Relaxed structures from a DFT study of AlAs (F-43m); in shear on (001) along [110]

They can include metastable forms, forms that only their symmetry keeps from distorting, and reference structures, such as a clean host or a free molecule. Many lattices were held, and may come from another functional.

The crystal (AlAs), relaxed in r2SCAN with its shear strain held at 1.4% and its other strains free:
{"group": "Cm", "cell": {"a": 6.906, "b": 4.013, "c": 4.012, "beta": 124.71}, "sites": [["Al", "2a", 0, 0, 0.9987], ["As", "2a", 0.25, 0.5, 0.2513]]}

The crystal (AlAs), relaxed in r2SCAN with its shear strain held at 3.5% and its other strains free:
{"group": "Cm", "cell": {"a": 6.842, "b": 4.012, "c": 4.009, "beta": 123.84}, "sites": [["Al", "2a", 0.0002, 0, 0.9967], ["As", "2a", 0.2498, 0.5, 0.2533]]}

The crystal (AlAs), relaxed in r2SCAN with its shear strain held at 7% and its other strains free:
{"group": "Cm", "cell": {"a": 6.743, "b": 4.011, "c": 3.996, "beta": 122.26}, "sites": [["Al", "2a", 0.0008, 0, 0.9937], ["As", "2a", 0.2492, 0.5, 0.2563]]}

The crystal (AlAs), relaxed in r2SCAN with its shear strain held at 10.5% and its other strains free:
{"group": "Cm", "cell": {"a": 6.654, "b": 4.009, "c": 3.978, "beta": 120.55}, "sites": [["Al", "2a", 0.0018, 0, 0.991], ["As", "2a", 0.2482, 0.5, 0.259]]}

The crystal (AlAs), relaxed in r2SCAN with its shear strain held at 14% and its other strains free:
{"group": "Cm", "cell": {"a": 6.579, "b": 4.005, "c": 3.952, "beta": 118.68}, "sites": [["Al", "2a", 0.0031, 0, 0.9886], ["As", "2a", 0.2469, 0.5, 0.2614]]}

The crystal (AlAs), relaxed in r2SCAN with its shear strain held at 17.5% and its other strains free:
{"group": "Cm", "cell": {"a": 6.514, "b": 4.001, "c": 3.922, "beta": 116.72}, "sites": [["Al", "2a", 0.0047, 0, 0.9863], ["As", "2a", 0.2453, 0.5, 0.2637]]}

The crystal (AlAs), relaxed in r2SCAN with its shear strain held at 21% and its other strains free:
{"group": "Cm", "cell": {"a": 6.459, "b": 3.996, "c": 3.892, "beta": 114.71}, "sites": [["Al", "2a", 0.0066, 0, 0.9842], ["As", "2a", 0.2434, 0.5, 0.2658]]}

The crystal (AlAs), relaxed in r2SCAN with its shear strain held at 24.5% and its other strains free:
{"group": "Cm", "cell": {"a": 6.416, "b": 3.992, "c": 3.86, "beta": 112.64}, "sites": [["Al", "2a", 0.0087, 0, 0.9825], ["As", "2a", 0.2413, 0.5, 0.2675]]}

The crystal (AlAs), relaxed in r2SCAN with its shear strain held at 28% and its other strains free:
{"group": "Cm", "cell": {"a": 6.384, "b": 3.986, "c": 3.831, "beta": 110.55}, "sites": [["Al", "2a", 0.011, 0, 0.9809], ["As", "2a", 0.239, 0.5, 0.2691]]}

The crystal (AlAs), relaxed in r2SCAN with its shear strain held at 35% and its other strains free:
{"group": "Cm", "cell": {"a": 6.36, "b": 3.968, "c": 3.784, "beta": 106.42}, "sites": [["Al", "2a", 0.4835, 0.5, 0.0202], ["As", "2a", 0.2665, 0, 0.7298]]}

The crystal (AlAs), relaxed in r2SCAN with its shear strain held at 38.5% and its other strains free:
{"group": "Cm", "cell": {"a": 6.469, "b": 3.957, "c": 3.77, "beta": 104.18}, "sites": [["Al", "2a", 0.4791, 0.5, 0.0111], ["As", "2a", 0.2709, 0, 0.7389]]}

The crystal (AlAs), relaxed in r2SCAN with its shear strain held at 31.5% and its other strains free:
{"group": "Cm", "cell": {"a": 6.367, "b": 3.978, "c": 3.806, "beta": 108.48}, "sites": [["Al", "2a", 0.0137, 0, 0.9803], ["As", "2a", 0.2363, 0.5, 0.2697]]}

The crystal (AlAs), relaxed in PBEsol with its shear strain held at 1.4% and its other strains free:
{"group": "Cm", "cell": {"a": 6.905, "b": 4.012, "c": 4.012, "beta": 124.71}, "sites": [["Al", "2a", 0, 0, 0.9986], ["As", "2a", 0.25, 0.5, 0.2514]]}

The crystal (AlAs), relaxed in PBEsol with its shear strain held at 3.5% and its other strains free:
{"group": "Cm", "cell": {"a": 6.841, "b": 4.012, "c": 4.008, "beta": 123.84}, "sites": [["Al", "2a", 0.0002, 0, 0.9964], ["As", "2a", 0.2498, 0.5, 0.2536]]}

The crystal (AlAs), relaxed in PBEsol with its shear strain held at 7% and its other strains free:
{"group": "Cm", "cell": {"a": 6.74, "b": 4.011, "c": 3.995, "beta": 122.26}, "sites": [["Al", "2a", 0.0009, 0, 0.9933], ["As", "2a", 0.2491, 0.5, 0.2567]]}

The crystal (AlAs), relaxed in PBEsol with its shear strain held at 10.5% and its other strains free:
{"group": "Cm", "cell": {"a": 6.651, "b": 4.009, "c": 3.974, "beta": 120.53}, "sites": [["Al", "2a", 0.0019, 0, 0.9903], ["As", "2a", 0.2481, 0.5, 0.2597]]}

The crystal (AlAs), relaxed in PBEsol with its shear strain held at 14% and its other strains free:
{"group": "Cm", "cell": {"a": 6.574, "b": 4.005, "c": 3.945, "beta": 118.64}, "sites": [["Al", "2a", 0.0033, 0, 0.9877], ["As", "2a", 0.2467, 0.5, 0.2623]]}

The crystal (AlAs), relaxed in PBEsol with its shear strain held at 17.5% and its other strains free:
{"group": "Cm", "cell": {"a": 6.509, "b": 4.0, "c": 3.913, "beta": 116.66}, "sites": [["Al", "2a", 0.005, 0, 0.985], ["As", "2a", 0.245, 0.5, 0.265]]}

The crystal (AlAs), relaxed in PBEsol with its shear strain held at 21% and its other strains free:
{"group": "Cm", "cell": {"a": 6.449, "b": 3.997, "c": 3.878, "beta": 114.61}, "sites": [["Al", "2a", 0.007, 0, 0.9826], ["As", "2a", 0.243, 0.5, 0.2674]]}

The crystal (AlAs), relaxed in PBEsol with its shear strain held at 24.5% and its other strains free:
{"group": "Cm", "cell": {"a": 6.395, "b": 3.989, "c": 3.841, "beta": 112.53}, "sites": [["Al", "2a", 0.0092, 0, 0.9796], ["As", "2a", 0.2408, 0.5, 0.2704]]}

The crystal (AlAs), relaxed in PBEsol with its shear strain held at 28% and its other strains free:
{"group": "Cm", "cell": {"a": 6.344, "b": 3.98, "c": 3.802, "beta": 110.42}, "sites": [["Al", "2a", 0.0117, 0, 0.9759], ["As", "2a", 0.2383, 0.5, 0.2741]]}

The crystal (AlAs), relaxed in PBEsol with its shear strain held at 31.5% and its other strains free:
{"group": "Cm", "cell": {"a": 6.291, "b": 3.966, "c": 3.761, "beta": 108.28}, "sites": [["Al", "2a", 0.0144, 0, 0.9712], ["As", "2a", 0.2356, 0.5, 0.2788]]}

The crystal (AlAs), relaxed in PBEsol with its shear strain held at 35% and its other strains free:
{"group": "Cm", "cell": {"a": 6.242, "b": 3.93, "c": 3.709, "beta": 106.02}, "sites": [["Al", "2a", 0.4827, 0.5, 0.0368], ["As", "2a", 0.2673, 0, 0.7132]]}

The crystal (AlAs), relaxed in PBEsol with its shear strain held at 33.25% and its other strains free:
{"group": "Cm", "cell": {"a": 6.262, "b": 3.952, "c": 3.737, "beta": 107.18}, "sites": [["Al", "2a", 0.484, 0.5, 0.0323], ["As", "2a", 0.266, 0, 0.7177]]}

The crystal (AlAs), relaxed in PBEsol with its shear strain held at 29.89% and its other strains free:
{"group": "Cm", "cell": {"a": 6.316, "b": 3.974, "c": 3.779, "beta": 109.25}, "sites": [["Al", "2a", 0.0132, 0, 0.9734], ["As", "2a", 0.2368, 0.5, 0.2766]]}

The crystal (AlAs), relaxed in RPBE with its shear strain held at 1.4% and its other strains free:
{"group": "Cm", "cell": {"a": 7.018, "b": 4.08, "c": 4.08, "beta": 124.74}, "sites": [["Al", "2a", 0, 0, 0.9987], ["As", "2a", 0.25, 0.5, 0.2513]]}

The crystal (AlAs), relaxed in RPBE with its shear strain held at 3.5% and its other strains free:
{"group": "Cm", "cell": {"a": 6.955, "b": 4.078, "c": 4.075, "beta": 123.84}, "sites": [["Al", "2a", 0.0002, 0, 0.9968], ["As", "2a", 0.2498, 0.5, 0.2532]]}

The crystal (AlAs), relaxed in RPBE with its shear strain held at 7% and its other strains free:
{"group": "Cm", "cell": {"a": 6.853, "b": 4.078, "c": 4.064, "beta": 122.28}, "sites": [["Al", "2a", 0.0008, 0, 0.9941], ["As", "2a", 0.2492, 0.5, 0.2559]]}

The crystal (AlAs), relaxed in RPBE with its shear strain held at 10.5% and its other strains free:
{"group": "Cm", "cell": {"a": 6.763, "b": 4.076, "c": 4.046, "beta": 120.58}, "sites": [["Al", "2a", 0.0017, 0, 0.9916], ["As", "2a", 0.2483, 0.5, 0.2584]]}

The crystal (AlAs), relaxed in RPBE with its shear strain held at 14% and its other strains free:
{"group": "Cm", "cell": {"a": 6.687, "b": 4.074, "c": 4.022, "beta": 118.73}, "sites": [["Al", "2a", 0.0031, 0, 0.9894], ["As", "2a", 0.2469, 0.5, 0.2606]]}

The crystal (AlAs), relaxed in RPBE with its shear strain held at 17.5% and its other strains free:
{"group": "Cm", "cell": {"a": 6.62, "b": 4.071, "c": 3.992, "beta": 116.78}, "sites": [["Al", "2a", 0.0047, 0, 0.9874], ["As", "2a", 0.2453, 0.5, 0.2626]]}

The crystal (AlAs), relaxed in RPBE with its shear strain held at 21% and its other strains free:
{"group": "Cm", "cell": {"a": 6.566, "b": 4.068, "c": 3.963, "beta": 114.78}, "sites": [["Al", "2a", 0.0066, 0, 0.9854], ["As", "2a", 0.2434, 0.5, 0.2646]]}

The crystal (AlAs), relaxed in RPBE with its shear strain held at 24.5% and its other strains free:
{"group": "Cm", "cell": {"a": 6.522, "b": 4.063, "c": 3.933, "beta": 112.73}, "sites": [["Al", "2a", 0.0088, 0, 0.9838], ["As", "2a", 0.2412, 0.5, 0.2662]]}

The crystal (AlAs), relaxed in RPBE with its shear strain held at 28% and its other strains free:
{"group": "Cm", "cell": {"a": 6.491, "b": 4.058, "c": 3.902, "beta": 110.63}, "sites": [["Al", "2a", 0.0113, 0, 0.9825], ["As", "2a", 0.2387, 0.5, 0.2675]]}

The crystal (AlAs), relaxed in RPBE with its shear strain held at 35% and its other strains free:
{"group": "Cm", "cell": {"a": 6.461, "b": 4.04, "c": 3.849, "beta": 106.45}, "sites": [["Al", "2a", 0.483, 0.5, 0.019], ["As", "2a", 0.267, 0, 0.731]]}

The crystal (AlAs), relaxed in RPBE with its shear strain held at 38.5% and its other strains free:
{"group": "Cm", "cell": {"a": 6.68, "b": 3.992, "c": 3.378, "beta": 99.97}, "sites": [["Al", "2a", 0.4706, 0.5, 0.0385], ["As", "2a", 0.2794, 0, 0.7115]]}

The crystal (AlAs), relaxed in RPBE with its shear strain held at 31.5% and its other strains free:
{"group": "Cm", "cell": {"a": 6.473, "b": 4.05, "c": 3.878, "beta": 108.57}, "sites": [["Al", "2a", 0.014, 0, 0.982], ["As", "2a", 0.236, 0.5, 0.268]]}
